Computed values

1. bare α-Fe2O3(01-12), reaction Fe(HCOO)* + HCOOH(g) → Fe(HCOO)2* + H* (on O) at a top Fe atom (originally bonded to 5 O), 1.35 nm² cell: RPBE//r2SCAN+rVV10 (remark: not checked against measurements; a state may be metastable) reaction energy of ligand uptake -0.42 eV
2. clean Ir(111), reaction Ru(EtCp)2 → Ru(EtCp)* + EtCp* (dissociative adsorption), slab model with a 1.02 nm² lateral cell: rev-vdW-DF2//r2SCAN+rVV10 (remark: not checked against measurements) overall reaction energy, from the separated reactants to the product -2.77 eV, reaction energy for the lowest-energy site found, from separated reactants to product -2.90 eV
3. first-order saddle point on the gas-phase protolysis pathway from WOF$_{4}$ + CH$_{3}$SH to WO(CH$_{3}$S)F$_{3}$ + HF, reaction path with spin multiplicity 1: ωB97X-D3(BJ) imaginary frequency magnitude 841 1/cm, Hirshfeld partial charge summed over the first reactant's atoms -0.19 e
4. interstitial hydrogen near the interface between HfO$_{2}$ and Ge(001), 3.8 Å into the amorphous HfO2 from interface 1, the upper (001) face of Ge against HfO2, bonded to 1 O at charge +1, bonded to 3 Hf at charge -1, Fermi level at the VBM of Ge, against H2 molecules: HISS (remark: one site in one model; includes a wider rearrangement of the stack; its depth differs with its charge; not checked against measurements) ΔH$_{f}$ (q = +1) -1.37 eV
5. amorphous ternary oxide containing gallium and zinc in a mole ratio of 2 to 1, O atom (neighbours Ga at 1.89 Å (which has 3 O), Ga at 1.89 Å (4 O), Zn at 1.95 Å (4 O); 3.06 Å from the defect) at an O vacancy (charge 0; the missing O was bonded to 3 Ga; nearest metals Ga at 1.3 Å, Ga at 1.8 Å, Ga at 2.9 Å, Zn at 3.4 Å and Ga at 3.5 Å): HSE06 on r2SCAN geometries (remark: such values missed their lab check; a learned potential made the glass; includes a lasting rearrangement of the glass) C_Q(¹⁷O) 4.08 MHz, electric field gradient asymmetry parameter 0.20
6. h-boron nitride (P6$_{3}$/mmc, no. 194), nearest-neighbor $\mathrm{C_{N}}$–$\mathrm{Mg_{B}}$ pair, at the measured lattice, charge +1, spin 1/2, about Cs symmetry, nucleus: B with 3 N at 1.44 to 1.45 Å, 1.44 Å from the atom with the most spin, mean of 2 alike: r2SCAN on HSE06 geometries (remark: in a test radical the isotropic part was over 25% off the all-electron value) ¹¹B isotropic HFCC -11.2 MHz, dipolar hyperfine coupling T of ¹¹B (A∥ = a$_{iso}$ + 2T) 3.39 MHz
7. the reaction NH* + O* → OH* + N* on Al/Cu-terminated θ-CuAl2(101): r2SCAN+rVV10//rev-vdW-DF2 (remark: not checked against measurements; the surface itself rearranges) reaction energy E$_{rxn}$, non-interacting separate adsorbates 0.71 eV
8. rutile titanium(IV) oxide, $\mathrm{Os_{Ti}}$, total magnetic moment 0 μB for q = +4 and 1 μB for q = +3: hybrid DFT (HSE06) (remark: an unsure charge correction; depends on the cell's size) E(4+/3+) - E$_{VBM}$ 0.70 eV, E$_{CBM}$ - E(4+/3+) 2.72 eV
9. hafnium zirconate (Pc, no. 7), nearest-neighbor $\mathrm{Sc_{Hf}}$–$\mathrm{W_{Hf}}$ pair, polar orthorhombic phase, Hf and Zr in alternate (001) planes, charge 0, spin 1/2, about C1 symmetry, nucleus: O with 1 W at 1.96 Å, 2 Zr at 2.13 to 2.23 Å and 1 Sc at 2.49 Å, 1.96 Å from the atom with the most spin: PBEsol on HSE06 geometries isotropic ¹⁷O HFCC 2.29 MHz, uniaxial hyperfine constant b of the oxygen-17 nucleus (A∥ = a + 2b) -3.91 MHz, e²qQ/h for ¹⁷O -2.21 MHz, integrated spin magnetization in the atom's Voronoi volume 0.027 electrons
10. amorphous ternary oxide containing gallium and zinc in a mole ratio of 1 to 5, O atom (bonded to 3 Zn; to 4 Zn without the defect; 2.69 Å from the defect) at an O vacancy (charge 0; the missing O was bonded to 4 Zn; nearest metals Zn at 1.6 Å, Zn at 1.7 Å, Zn at 1.9 Å, Zn at 2.4 Å and Zn at 3.1 Å): DFT (r2SCAN) (remark: such values missed their lab check; a learned potential made the glass) C_Q(¹⁷O) 3.31 MHz, electric field gradient asymmetry parameter 0.73
11. rhombohedral lanthanum aluminum oxide, $\mathrm{Fe_{Al}}$, total magnetic moment 5 μB for q = 0 and 4 μB for q = -1: HISS (remark: such values missed their lab check) reorganization energy in charge state 0, from the optimized geometry of charge state -1 1.10 eV, S$_{HR}$ in charge state 0, from the geometry of charge state -1 23, effective vibrational energy ħΩ of the charge 0 state along the 0/-1 configuration coordinate 41 meV, reorganization energy in charge state -1, from the optimized geometry of charge state 0 1.09 eV, S$_{HR}$ in charge state -1, from the geometry of charge state 0 23, effective vibrational energy ħΩ of the charge -1 state along the 0/-1 configuration coordinate 40 meV
12. rearranged form of amorphous HfO2 with F, then modified (O replaced by 2 F: 0.8 per nm²), recoil ejection of HfF from the surface, collective outward surface-normal kick of HfF, 2 Hf-O and 5 Hf-F substrate bonds, Hf 1.77 Å below the highest atom, 1.19 nm² cell, 0 K: DFT (r2SCAN) (remark: a learned potential made the glass) mean hafnium-oxygen bond length to the surface before the kick 2.45 Å, mean hafnium-fluorine bond length to the surface before the kick 2.15 Å, Hf-F bond length within the group before the kick 1.89 Å, net Bader charge on the group before the kick 2.10 e, atoms-in-molecules (AIM) charge on the kicked Hf before the impulse 2.76 e, mean Bader charge on the bonded F neighbors before the kick -0.73 e
13. 3C-carborundum, $\mathrm{Ag_{Si}}$, 3C polytype, charge -1, spin 1, about C3v symmetry, nucleus: Si with 4 C at 1.82 to 1.89 Å, 1.82 Å from the atom with the most spin, mean of 3 alike: r2SCAN on HSE06 geometries (remark: the isotropic part lacks core polarization) ²⁹Si Fermi contact term 9.48 MHz, anisotropic HF interaction constant b for ²⁹Si (defined by A∥ = a + 2b) 0.21 MHz
14. amorphous ternary oxide containing indium and zinc in a mole ratio of 1 to 1, In atom (bonded to 5 O; 3.83 Å from the defect) at an O vacancy holding one H (charge +1; as H on metal; the missing O was bonded to 1 In and 2 Zn; nearest metals Zn at 1.8 Å, Zn at 1.9 Å, In at 2.4 Å, In at 3.4 Å and Zn at 3.5 Å): DFT (r2SCAN) (remark: not checked against measurements; a learned potential made the glass; without the cell's charged background, about 0.2 eV higher per unit of positive charge; with the core hole its sign may differ) In 1s binding energy shift in the initial-state approximation, relative to the In mean in the pristine film -0.09 eV, initial-state In 1s core-level binding energy shift relative to the same atom in the defect-free structure 0.00 eV
15. GeO$_{2}$ with an amorphous structure, reaction Ge-O + NH3 → Ge-NH2 + H-O of one molecule with one Ge-O bond, transition state for attack on a representative 1.77 Å Ge–O bond, attacked Ge coordinated by 4 O, leaving O by 2 Ge at 113° to that bond: r2SCAN+rVV10 (remark: a learned potential made the glass; other bonds change too; the attacked bond doesn't fully break) net charge on the attacked Ge by Bader partitioning 2.48 e, Bader charge on the leaving O atom -1.28 e, q$_{Bader}$(N of the molecule) -1.35 e, transferred-H Bader charge 0.68 e
16. t-phase HfO$_{2}$ (space group P42/nmc) with 6.25 cation% Mg and 6.25 cation% W, stress-free, Hf$_{28}$Mg$_{2}$W$_{2}$O$_{64}$ SQS supercell, one configuration: DFT-PBEsol (remark: not checked against measurements; the tetragonal cell is distorted, and is tetragonal only on average) average ion-clamped dielectric constant ε$_{∞}$ 5.15
17. non-polar orthorhombic (Pbcn) ZrO2 with S on 3.12% of the anion sites, stress-free, Zr32O62S2 cell: HSE06 on r2SCAN+rVV10 geometries (remark: not checked against measurements) shift of the highest occupied level from its position in the polar Pca2_1 phase, using anion alignment -1.04 eV, conduction-band offset relative to the polar Pca21 phase (anion-aligned) 0.17 eV
18. Zn$_{4}$SeS$_{3}$ (P-43m, no. 215), $\mathrm{As_{Zn}}$, alloy with an ordered atomic arrangement: r2SCAN with HSE06 band edges (remark: such peaks were too low in GaN) peak emission energy E$_{em}$ for hole capture at charge 0 (if radiative) 1.13 eV
19. complex of WH(O)2Cl with SiCl(CH3)3 formed when WO2Cl2 and SiH(CH3)3 exchange ligands in the gas phase, multiplicity: singlet: r2SCAN-D4//ωB97X-D3(BJ) (remark: not checked against measurements) H − H(separated reactants) at 298 K -4.8 kJ mol⁻¹
20. the gas-phase dissociation MnCp(CO)2(NCMe) → MnCp(CO)(NCMe) + CO, NCMe: acetonitrile: PBE0-D3(BJ)//ωB97X-D3(BJ) (remark: not checked against measurements; the double hybrid and the other functionals disagree; a ground state's spin is unsure) BDE(0 K) 1.60 eV
21. hydroxylated α-Al2O3(0001), with 15.3 bridging OH per nm², band of the symmetric C-H stretch of CH3 bonded to Al (2 modes per cell) at the reacting site after the step O-SiMe3* + AlMe3 → O-AlMe2* + SiMe4 (earlier: SiMe3(NMe2) binds at O-H and loses NMe2 as HNMe2), 1.4 nm² cell: r2SCAN+rVV10 (remark: the product may have lower forms) average bond length for the stretching mode 1.099 Å, longitudinal Cartesian force constant between the bonded atoms 29.1 eV/Å²
22. gaseous TiF4(PMe3), name: tetrafluoro(trimethylphosphine)titanium: G0W0@ωB97X-D3(BJ)//ωB97X-D3(BJ) (remark: not checked against measurements) binding energy of occupied level 1 counted down from the HOMO, degenerate levels counted once 10.0 eV, binding energy of occupied level 2 counted down from the HOMO, degenerate levels counted once 12.8 eV, binding energy of occupied level 3 counted down from the HOMO, degenerate levels counted once 13.8 eV, binding energy of occupied level 4 counted down from the HOMO, degenerate levels counted once 14.3 eV, binding energy of occupied level 5 counted down from the HOMO, degenerate levels counted once 14.6 eV, binding energy of occupied level 6 counted down from the HOMO, degenerate levels counted once 14.6 eV
23. cubic Y2O3 (Ia-3), Hf on Y's site next to N on O's site, charge +1, spin 1/2, on the Y site with 6 O at a mean 2.28 Å, about C1 symmetry, nucleus: O with 1 Hf at 2.17 Å and 3 Y at 2.30 to 2.33 Å, 2.77 Å from the atom with the most spin: hybrid DFT (HSE06) local p-channel spin population (PAW-sphere projection) 0.032 electrons
24. gas-phase ligand exchange Ir(cod)Cp + Al(CH3)3 → Ir(CH3)(cod) + Al(CH3)2Cp, cod: 1,5-cyclooctadiene: ωB97X-D3(BJ) reaction entropy ΔS$_{r}$ (298 K, 1 bar) 18.9 J/(mol K), change in zero-point energy on reaction -1.3 kJ mol⁻¹